Simulation summary

gas-phase reaction CoCl2(NH3) → CoCl2 + NH3
functional: a collision-limit estimate on PBE0-D3(BJ)
remark: not checked against measurements
log₁₀ of the upper-bound high-pressure-limit rate coefficient in s⁻¹ at 200 °C: 4.1
log₁₀ of the upper-bound high-pressure-limit rate coefficient in s⁻¹ at 300 °C: 6.2
log₁₀ of the upper-bound high-pressure-limit rate coefficient in s⁻¹ at 400 °C: 7.6

SiO₂ in non-crystalline form, reaction Si-O + H2O → Si-OH + H-O of one molecule with one Si-O bond, mean over 3 typical bonds
functional: rev-vdW-DF2 on r2SCAN+rVV10 geometries
remark: barely checked against measurements; a learned potential made the glass; probably about 0.2 eV too low, to judge by coupled cluster on molecules
transition-state energy relative to the gas-phase molecule and pristine glass: 1.22 eV
reaction barrier measured from the molecule's most stable state beside the bond: 1.56 eV